Computed values

Compound; System; Method; Remark; Result
HCO adsorbed on the (110) facet of Mo5Si3 with Si as the terminating layer; -; rev-vdW-DF2; -; "total net Bader charge summed over the adsorbate atoms -1.29 e; work function shift on adsorption at 1 adsorbate per 1.01 nm² 0.04 eV; highest harmonic wavenumber of the adsorbate 2964 cm⁻¹"
SiH2Cl2 on PtSi(011) (axes b < a < c), Si termination, precovered with 6.3 Cl per nm²; in-plane cell area 1.58 nm²; rev-vdW-DF2; the surface itself rearranges; "total net Bader charge summed over the adsorbate atoms -0.01 e; adsorption-induced work function shift Δφ 0.22 eV; highest harmonic wavenumber of the adsorbate 2220 cm⁻¹"
PF3 adsorbate on RuSi(110) in the CsCl structure, terminated by both Ru and Si, carrying 6.2 preadsorbed P per nm²; in-plane cell area 0.97 nm²; rev-vdW-DF2; -; "total net Bader charge summed over the adsorbate atoms -0.01 e; adsorption-induced work function shift Δφ -0.03 eV; highest harmonic wavenumber of the adsorbate 829 cm⁻¹"
CH3CCCCH2/RhAl(110) adsorption system (Al/Rh-terminated, 15.8 Al/nm² preadsorbed); in-plane cell area 1.01 nm²; rev-vdW-DF2; the surface itself rearranges; "total net Bader charge summed over the adsorbate atoms -1.95 e; adsorption-induced work function shift Δφ 0.09 eV; highest harmonic wavenumber of the adsorbate 3001 cm⁻¹"
NH2NH adsorbed on Mo(110) precovered with 2.7 N(CH3)2 per nm²; 1.12 nm² cell; rev-vdW-DF2; -; "total net Bader charge summed over the adsorbate atoms -0.54 e; adsorption-induced work function shift Δφ -0.42 eV; highest harmonic wavenumber of the adsorbate 3323 cm⁻¹"
CHC(O)CO on the (100) surface of iridium; -; rev-vdW-DF2; -; "total net Bader charge summed over the adsorbate atoms -0.60 e; work function shift on adsorption at 1 adsorbate per 1.19 nm² 0.10 eV; highest harmonic wavenumber of the adsorbate 2971 cm⁻¹"
HI adsorbed on the Al-terminated (001) face of θ-CuAl2 after hydrogen preadsorption to 19.2 atoms per nm²; in-plane cell area 1.46 nm²; rev-vdW-DF2; the surface itself rearranges; "total net Bader charge summed over the adsorbate atoms 0.01 e; adsorption-induced work function shift Δφ -0.12 eV; highest harmonic wavenumber of the adsorbate 2169 cm⁻¹"
Ti(OiPr)4 adsorbed on bare wurtzite ZnO(10-10); coverage 0.54 per nm², intact; r2SCAN+rVV10; -; "q_ads (Bader, net) 0.01 e; adsorption-induced vacuum level shift -0.71 eV"
N2H4 adsorbed on bare TiN(111), ending in Ti; coverage 1.08 per nm², intact; r2SCAN+rVV10; "the slab's magnetism is unchecked; the slab's magnetism is probably much exaggerated; at best metastable, as a reacted form is lower in r2SCAN+rVV10"; "q_ads (Bader, net) -0.20 e; ΔWF on adsorption -1.08 eV; absolute Hirshfeld spin moment of the adsorbate 0.04 Bohr magnetons"
ZrCp(NMe2)3 adsorbed on α-cristobalite SiO2(101) with 4.9 F per nm²; coverage 0.61 per nm², intact; r2SCAN+rVV10; at best metastable, as a reacted form is lower in r2SCAN+rVV10; "q_ads (Bader, net) 0.05 e; adsorption-induced vacuum level shift -0.11 eV"
atomic H adsorbed on Al/Co-terminated CoAl(110) precovered with 14.3 Al per nm²; 0.91 nm² cell; rev-vdW-DF2; -; "total net Bader charge summed over the adsorbate atoms -0.70 e; adsorption-induced work function shift Δφ 0.50 eV; highest harmonic wavenumber of the adsorbate 1801 cm⁻¹"
HCl adsorbed on Al/Ir-terminated IrAl(110) precovered with 7.8 Cl per nm²; 1.02 nm² cell; rev-vdW-DF2; -; "total net Bader charge summed over the adsorbate atoms -0.01 e; adsorption-induced work function shift Δφ 0.35 eV; highest harmonic wavenumber of the adsorbate 2740 cm⁻¹"
NiCl2 adsorbed on Al/Ni-terminated NiAl(110) precovered with 12.8 H per nm²; 0.94 nm² cell; rev-vdW-DF2; the layer rearranges into a higher form than its reference, and a lower one may exist; "total net Bader charge summed over the adsorbate atoms -1.07 e; adsorption-induced work function shift Δφ 0.41 eV; highest harmonic wavenumber of the adsorbate 303 cm⁻¹"
Al(C2H5)3Cl adsorbed on the (10-11) facet of Ni2Al3 with Al as the terminating layer; -; rev-vdW-DF2; -; "total net Bader charge summed over the adsorbate atoms -0.93 e; work function shift on adsorption at 1 adsorbate per 1.21 nm² -0.22 eV; highest harmonic wavenumber of the adsorbate 2984 cm⁻¹"
CH2CHCH2 on the (111) surface of platinum; -; rev-vdW-DF2; -; "total net Bader charge summed over the adsorbate atoms 0.08 e; work function shift on adsorption at 1 adsorbate per 1.29 nm² -0.64 eV; highest harmonic wavenumber of the adsorbate 3040 cm⁻¹"
RuCl2(CO)3(ads) on Si-precovered Ru(0001) with an Si areal density of 11.8 × 10^14 cm⁻²; in-plane cell area 1.02 nm²; rev-vdW-DF2; "the surface itself rearranges; an adsorbed state may be short-lived; it may split as it lands; the layer has a lower arrangement that the search missed"; "total net Bader charge summed over the adsorbate atoms -1.72 e; adsorption-induced work function shift Δφ 0.10 eV; highest harmonic wavenumber of the adsorbate 2035 cm⁻¹"
CH3 adsorbed on Si-terminated MnP-type RhSi(011) (axes b < a < c) precovered with 4.4 CH2CHCH2 per nm²; in-plane cell area 1.58 nm²; rev-vdW-DF2; the layer rearranges into a higher form than its reference, and a lower one may exist; "total net Bader charge summed over the adsorbate atoms -0.65 e; adsorption-induced work function shift Δφ 0.04 eV; highest harmonic wavenumber of the adsorbate 3022 cm⁻¹"
Ta(NtBu)(NEt2)3 adsorbed on Si(111), with one CH3 on each top Si atom; coverage 0.65 per nm², intact; r2SCAN+rVV10; -; "q_ads (Bader, net) -0.01 e; adsorption-induced vacuum level shift -0.09 eV"
OH on GaN(0001) with 75% of the top-layer Ga atoms bonded to H; intact molecule, surface coverage 0.95 nm^-2; r2SCAN+rVV10; "a self-trapped state could be lower; the gap nearly closes, so it's sensitive to the cell and method; the slab has an unscreened polarization field; at best metastable, as a reacted form is lower in r2SCAN+rVV10; a bond of the surface opens"; "q_ads (Bader, net) -0.64 e; adsorption-induced vacuum level shift 0.23 eV; absolute Hirshfeld spin moment of the adsorbate 0.03 Bohr magnetons"
Ta(NMe2)5 adsorbed on aminated monoclinic HfO2(001), with 3.8 bridging NH2 and 3.8 bridging OH per nm²; intact molecule, surface coverage 0.95 nm^-2; r2SCAN+rVV10; the surface is metastable, as it has a lower form; "q_ads (Bader, net) 0.00 e; adsorption-induced vacuum level shift -0.34 eV"
Si2H6 adsorbed on Si-terminated tetragonal MoSi2(112) precovered with 4.0 PF3 per nm²; 1.24 nm² cell; rev-vdW-DF2; "the surface itself rearranges; the layer rearranges into a lower form than its reference; an adsorbed state may be short-lived; the layer has a lower arrangement that the search missed; the search may have missed a lower arrangement of the layer"; "total net Bader charge summed over the adsorbate atoms 0.10 e; adsorption-induced work function shift Δφ -0.41 eV; highest harmonic wavenumber of the adsorbate 2200 cm⁻¹"
SiH2Cl on IrSi(011) (axes b < a < c), Si termination, precovered with 19.1 Ir per nm²; in-plane cell area 1.57 nm²; rev-vdW-DF2; an adsorbed state may be short-lived; "total net Bader charge summed over the adsorbate atoms 0.50 e; adsorption-induced work function shift Δφ -0.02 eV; highest harmonic wavenumber of the adsorbate 2140 cm⁻¹"
B2H6 adsorbed on bare rutile SnO2(110); coverage 0.78 per nm², intact; r2SCAN+rVV10; at best metastable, as a reacted form is lower in r2SCAN+rVV10; "q_ads (Bader, net) 0.10 e; adsorption-induced vacuum level shift -0.54 eV"
Si2H6 adsorbed on a (211) rhodium surface already carrying 1.7 acetylacetonate groups per square nanometer; 1.78 nm² cell, acac: acetylacetonate; rev-vdW-DF2; it may split as it lands; "total net Bader charge summed over the adsorbate atoms 0.01 e; adsorption-induced work function shift Δφ 0.20 eV; highest harmonic wavenumber of the adsorbate 2206 cm⁻¹"